First-principles data

Crystal & Space group & System & lab value & Method & Computed bandgap [eV] \\
\hline
Pd6AuZn2 & - & (010) slab, ~11 Å thick ({001} of the parent tetragonal lattice), outermost Pd replaced by Pt & - & HISS & 0.00 \\
FePd3Ni2 & #10 & - & - & BLYP & 0.00 \\
DySBr & #59 & 2D sheet, 1 layer thick & - & HSE06+D3(BJ) & 3.69 \\
Y2PdGa(110) surface & #123 & 12.4 Å thick & - & LDA & 0.00 \\
IrPtSi & P4/nmm & - & - & HSE06 & 0.00 \\
Hf4ZnGa(101) surface & #124 & 8.1 Å thick & - & r²SCAN+SOC & 0.00 \\
ZrTeS4 & #10 & 2D sheet, thickness of 2 layers & - & LDA & 1.07 \\
Pt2B & - & (010) slab, ~8 Å thick, outermost Pt replaced by Au & - & HSE06 & 0.00 \\
barium oxide(10-10) surface & #194 & 7.8 Å thick & bulk BaO (NaCl structure, Fm-3m): band gap 3.98 eV (2 K, direct, at X) & HSEsol & 2.69 \\
AuAl & P63/mcm & (0001) surface, 4.8 Å film & bulk AuAl (phase not stated): band gap 0 eV (metallic, no gap) & HSEsol & 0.00 \\
Hf4TiC2N3 & #71 & - & - & PBEsol & 0.00 \\
AgHg2InS4(010) surface & #8 & 10.3 Å thick & - & HSE06 & 1.76 \\